Computed values

BaCaF2 (space group R-3m)
functional: SOGGA
formation energy per atom: -2.87 eV per atom

Zn2TiPbO6 (space group R3)
functional: r2SCAN+rVV10
formation energy per atom: -1.97 eV per atom

NbV2In3 (space group C2/m)
functional: LDA
formation energy per atom: 0.18 eV per atom

LiCuGa2O4 (space group P-6m2)
functional: mBEEF
formation energy per atom: -1.77 eV per atom

Cd3ZnSe3Te (space group Pm)
functional: optB88-vdW
remark: doubtful: it includes the strain energy of another functional's geometry
formation energy per atom: -0.56 eV per atom

BaCu2 (space group P6/mmm)
functional: RPA@r2SCAN
remark: doubtful: it includes the strain energy of another functional's geometry
formation energy per atom: -0.04 eV per atom

FrPdH2 (space group Cmcm)
functional: PBEsol
formation energy per atom: -0.28 eV per atom

W2MoNi (space group P4/mmm)
functional: PET-OMat-S (machine-learned potential)
formation energy per atom: 0.15 eV per atom

Pt2CuAl6 (space group P-3m1)
functional: HSE06
formation energy per atom: -0.73 eV per atom

CdSn3Se4 (space group P4/mmm)
functional: PBEsol
formation energy per atom: -0.44 eV per atom

MoMnFeAl (space group P4mm)
functional: HSE06
formation energy per atom: 0.51 eV per atom

Mg2Sb2O7 (space group C2/m)
functional: r2SCAN
formation energy per atom: -1.98 eV per atom

sodium tetraselenoantimonate (Na3SbSe4) (space group I-42m)
functional: SCAN
remark: doubtful: it includes the strain energy of another functional's geometry
formation energy per atom: -0.79 eV per atom

ReB2-type RuB2 (space group P63/mmc)
functional: PET-OMAD-S (machine-learned potential)
formation energy per atom: -0.30 eV per atom

Al6SbAsTe4 (space group C2/m)
functional: PET-MAD-S 1.6 (machine-learned potential)
formation energy per atom: -0.26 eV per atom

CsKAuP (space group P21/m)
functional: PBEsol
formation energy per atom: -0.46 eV per atom